According to r2SCAN+rVV10, the point defect Ag(i) in Cd14GeTe16 (#121) has a ΔV_rel(Ag_i) of 17.9 Å3 and a change in the cell's net magnetic moment due to a single silver interstitial of 0.00 μB. According to r2SCAN+rVV10, the point defect Ag(i) in Sc2TeSe2 (#70) has a ΔV_rel(Ag_i) of 5.9 Å3 and a change in the cell's net magnetic moment due to a single silver interstitial of 0.00 μB. At the r2SCAN meta-GGA level, the point defect Ag(i) in HgIn2SnS6 (#141) shows a ΔV_rel(Ag_i) of 9.5 Å3 and a change in the cell's net magnetic moment due to a single silver interstitial of 0.00 μB. According to r2SCAN+rVV10, interstitial Ag in In4Se3S3 (I41md) has a ΔV_rel(Ag_i) of 16.8 Å3 and a change in the cell's net magnetic moment due to a single silver interstitial of 0.00 μB. According to r2SCAN+rVV10, the point defect Ag(i) in Mg2SnSe4 (#62) (remark: in a cell of 28 atoms) has a ΔV_rel(Ag_i) of 22.2 Å3. At the r2SCAN+rVV10 level, the point defect Ag(i) in Li2CdSnTe4 (#31) (remark: with one Li atom pushed out of its site) shows a ΔV_rel(Ag_i) of 17.3 Å3. According to r2SCAN meta-GGA, the point defect Ag(i) in TaReO6 (#4) has a ΔV_rel(Ag_i) of 24.7 Å3 and a change in the cell's net magnetic moment due to a single silver interstitial of 0.00 μB. At the r2SCAN+rVV10 level, the point defect Ag(i) in Cd30SnSe21S11 (#8) shows a ΔV_rel(Ag_i) of 26.7 Å3 and a change in the cell's net magnetic moment due to a single silver interstitial of 0.87 μB. At the r2SCAN+rVV10 level, interstitial Ag in ZrSeS (F-43m) shows a ΔV_rel(Ag_i) of 8.7 Å3 and a change in the cell's net magnetic moment due to a single silver interstitial of 0.00 μB. At the r2SCAN+rVV10 level, the point defect Ag(i) in ordered SnSe0.75S1.25 (#160) shows a ΔV_rel(Ag_i) of 13.2 Å3 and a change in the cell's net magnetic moment due to a single silver interstitial of 0.00 μB. According to r2SCAN meta-GGA, the point defect Ag(i) in LaLu3Cr6O24 (#2) has a ΔV_rel(Ag_i) of 2.4 Å3 and a change in the cell's net magnetic moment due to a single silver interstitial of 0.73 μB. At the r2SCAN+rVV10 level, interstitial Ag in Mg4In4SiTe12 (P3) shows a ΔV_rel(Ag_i) of 20.4 Å3 and a change in the cell's net magnetic moment due to a single silver interstitial of 0.00 μB. At the r2SCAN meta-GGA level, the point defect Ag(i) in Lu3InCr6O24 (#5) shows a ΔV_rel(Ag_i) of 5.3 Å3 and a change in the cell's net magnetic moment due to a single silver interstitial of 0.84 μB. At the r2SCAN+rVV10 level, the point defect Ag(i) in Cd9Te7Se2 (#22) shows a ΔV_rel(Ag_i) of 18.6 Å3 and a change in the cell's net magnetic moment due to a single silver interstitial of 0.00 μB. At the r2SCAN+rVV10 level, the point defect Ag(i) in CdZr3Se3S4 (#148) shows a ΔV_rel(Ag_i) of -2.7 Å3 and a change in the cell's net magnetic moment due to a single silver interstitial of 0.00 μB. At the r2SCAN+rVV10 level, the point defect Ag(i) in MgIn10SnTe12Se6 (#1) shows a ΔV_rel(Ag_i) of 23.7 Å3 and a change in the cell's net magnetic moment due to a single silver interstitial of 0.00 μB. According to r2SCAN+rVV10, interstitial Ag in Mg29Ga2Te32 (P-42m) has a ΔV_rel(Ag_i) of 19.1 Å3 and a change in the cell's net magnetic moment due to a single silver interstitial of 0.77 μB. According to r2SCAN+rVV10, the point defect Ag(i) in Tl2Mg5Te8 (#119) has a ΔV_rel(Ag_i) of 25.1 Å3 and a change in the cell's net magnetic moment due to a single silver interstitial of 0.00 μB. According to r2SCAN+rVV10, the point defect Ag(i) in Mg22SnTe24 (#1) has a ΔV_rel(Ag_i) of 28.7 Å3 and a change in the cell's net magnetic moment due to a single silver interstitial of 0.00 μB. At the r2SCAN+rVV10 level, the point defect Ag(i) in HgScInSnS6 (#13) shows a ΔV_rel(Ag_i) of 11.7 Å3 and a change in the cell's net magnetic moment due to a single silver interstitial of 0.00 μB. According to r2SCAN meta-GGA, the point defect Ag(i) in In2(CN2)3 (#167) has a ΔV_rel(Ag_i) of 3.5 Å3 and a change in the cell's net magnetic moment due to a single silver interstitial of 0.00 μB.